Computed values

At the HSE06 level, ordered Hg0.8Cd0.2Te0.2S0.8 (I-4) shows a computed smallest direct band-gap energy Eg,dir of 0.59 eV and a computed Eg^SOC of 0.50 eV.

Experimentally, La2Zr2O7 (Fd-3m) has a density of 5940 kg/m³. According to HSE06, La2Zr2O7 pyrochlore has a computed smallest direct band-gap energy Eg,dir of 5.65 eV, a mass density of 6.06 g/cc and a formation energy with respect to competing phases of -54 meV/atom.

At the r2SCAN level, the (100) facet of Ir-Be-Ga-Al compound Ir6BeGa4Al (P4mm) shows a surface energy per unit area of 1.75 J/m².

At the r²SCAN+rVV10 level, the Pd-Ag compound PdAg2 (I4/mmm) shows a heat of formation of -0.06 eV atom⁻¹.

According to the study of a defect in HSE06 (with r²SCAN+rVV10's lattice and size correction), S-site N (NS) in π-GeS (P2_13) has a donor level below the CBM (HSE06) of 1.50 eV, a HSE06 defect acceptor level above the VBM of 0.55 eV and a HSE06 ionization energy of the deepest defect level, measured from the nearer band edge of 0.55 eV.

According to r2SCAN, Pb2TeO6 (P312) has a net spin moment of 0.00 Bohr magnetons per atom.

According to r2SCAN, Ba2Zr11ZnAl2Bi2 (I4/mmm) has a shear elastic modulus of 27 GPa and a tensile modulus of 64 GPa.

According to r²SCAN+rVV10, LiCd2InSe2S2 (Pmc2_1) has a heat of formation of -0.90 eV atom⁻¹.

At the r²SCAN+rVV10 level, EuMg3(BF4)8 (P-1) shows a bulk modulus K of 24 GPa.

At the r2SCAN level, Ga2Si2O7 (P2_1/c) shows a shear elastic modulus of 71 GPa and a tensile modulus of 181 GPa.

At the HSE06 level, KC3ON4H (Fdd2) shows a computed smallest direct band-gap energy Eg,dir of 3.99 eV.

At the r²SCAN+rVV10 level, the yttrium rhodium telluride Y6RhTe5 (C2/m) shows a heat of formation of -1.49 eV atom⁻¹.